First-principles data

| formula | symmetry | case | functional | remark | axial hyperfine parameter b for platinum-195 (defined by A∥ = a + 2b) [MHz] |
|---|---|---|---|---|---|
| 3C-SiC | F-43m | Pt on Si's site, 3C polytype, charge 0, spin 1, about Cs symmetry, nucleus: Pt with 4 C at 2.04 to 2.05 Å, part of the defect and with the most spin | hybrid DFT (HSE06) | transition-metal guests' couplings missed their lab check; the ground state is unsure; the orbital term is left out, and may be large | -84.5 |
| GaN | - | substitutional platinum impurity at the gallium site (Pt_{Ga}), charge +1, spin 1, about Cs symmetry, nucleus: Pt with 4 N at 1.99 to 2.11 Å, part of the defect and with the most spin | DD-PBE0 on HSE06 geometries | transition-metal guests' couplings missed their lab check; the ground state is unsure; the orbital term is left out, and may be large | -168 |
| GaP | - | substitutional platinum impurity at the gallium site (Pt_{Ga}), charge +1, spin 1, about Cs symmetry, nucleus: Pt with 4 P at 2.31 to 2.34 Å, part of the defect and with the most spin | DD-PBE0 on HSE06 geometries | transition-metal guests' couplings missed their lab check; the ground state is unsure; the orbital term is left out, and may be large | -104 |